Simulation summary

Langmuir–Hinshelwood step Al(CH3)2* + MoOCl4* → Al(CH3)2Cl* + MoOCl3* on Mo(110) / RPBE//rev-vdW-DF2 (remark: the path may rise further; only an estimate, as no saddle converged; further bonds break past the saddle) / activation barrier from reactants adsorbed at infinite separation: 0.66 eV
reaction Rh(MeCp)* + O* → Rh(cyclo[C(CH2)CHCHCHCH])* + OH* on Rh(211) / optB88-vdW//rev-vdW-DF2 (remark: the same calculation in rev-vdW-DF2 missed its lab check) / activation barrier from reactants adsorbed at infinite separation: 1.43 eV
the reaction cyclo[C(CHC)CHCHCHCHCH]* + O* → cyclo[C(CHC)CHCCHCHCH]* + OH* on Ru(10-11) / RPBE//rev-vdW-DF2 (remark: close to its periodic image, so may depend on the cell's size) / activation barrier from reactants adsorbed at infinite separation: 2.01 eV
reaction Ir(CH2CHCHCH2)(Cp)* + O* → Ir(Cp)* + CH2CHCH(CH2)O* on Ir(111) / rev-vdW-DF2 (remark: this method missed its lab check; the path may rise further; only an estimate, as no saddle converged) / activation barrier from reactants adsorbed at infinite separation: 0.82 eV